- VMnGa [I4mm], +0.75% uniaxial strain along [001]: MN15-L electronic DOS in a window of about ±0.2 eV centered on the Fermi energy 0.932 states/eV per atom, Fermi-surface average of vF 2.470 10⁵ m/s
- NiBi2 [C2/m]: LDA (VWN) electronic DOS in a window of about ±0.2 eV centered on the Fermi energy 0.482 states/eV per atom